Computed values

* Sc3Cu4Ge2Si2 (Immm): r2SCAN phonon energy below which half of the resistivity at 77 K lies 17 meV
* Rb2CoF4 (I4/mmm), T = 300 K: r2SCAN+U cubic forces at classical thermal displacements percent of harmonic 26, four phonon percent of heat carrying phonons scattering 11, tunnelling percent of conductivity 9